DFT results

SiGe [P-3m1] by CHGNet 0.3.0 (machine-learned potential) → energy relative to the zinc blende structure 11.52 meV/atom
rock salt gallium antimonide by HSE (remark: doubtful: it includes the strain energy of another functional's geometry) → energy relative to the zinc blende structure 306.9 meV/atom
GaP [P-6m2] by SCAN (remark: doubtful: it includes the strain energy of another functional's geometry) → energy relative to the zinc blende structure 617.2 meV/atom
hexagonal aluminum antimonide [P63/mmc] by r²SCAN+D3(BJ) (remark: doubtful: it includes the strain energy of another functional's geometry) → energy relative to the zinc blende structure 249.8 meV/atom
wurtzite boron phosphide [P63mc] by LDA → energy relative to the zinc blende structure 9.88 meV/atom
wurtzite beryllium selenide [P63mc] by SevenNet-l3i5+D3(BJ) (machine-learned potential) → energy relative to the zinc blende structure 1.66 meV/atom
wurtzite magnesium telluride by r²SCAN → energy relative to the zinc blende structure -0.83 meV/atom